Within transition-state theory on ωB97M-V//r2SCAN+rVV10, the reaction [C6H5O3P]H* + Hf(NMe2)4 → [C6H5O3P]Hf(NMe2)3* + HNMe2 (Hf(NMe2)4 = tetrakis(dimethylamido)hafnium) at a full inhibitor layer of phenylphosphonic acid (bound by PhPO3H2 + OH* → PC6H5O3* + H* + H2O; 3.3 per nm²) on a-HfO$_{2}$ slab with 6.7 surface OH per nm² (1.19 nm² cell, gas at 10 Pa) (remark: not checked against measurements; one patch of a glass that a learned potential made; the separated products may be too high; with estimated vibrations) is found to have a lg(k$_{des}$/s⁻¹) for gaseous product desorption, T = 250 °C of 12.0.

Within transition-state theory on rev-vdW-DF2//r2SCAN+rVV10, the reaction O-H* + Ru(EtCp)2 → O-Ru(EtCp)* + EtCpH (Ru(EtCp)2 = bis(ethylcyclopentadienyl)ruthenium) at a full inhibitor layer of 2,2,6,6-tetramethyl-3,5-heptanedione (enol) (bound by Hthd + OH* → C11H19O2* + H2O; 1.4 per nm²), less one molecule per cell, on a-SiO$_{2}$ slab with 4.1 surface OH per nm² (1.45 nm² cell, gas at 10 Pa) (remark: not checked against measurements; one patch of a glass that a learned potential made; the slab has a lower form; with estimated vibrations) is found to have a lg(k$_{des}$/s⁻¹) for gaseous product desorption, T = 250 °C of -1.0.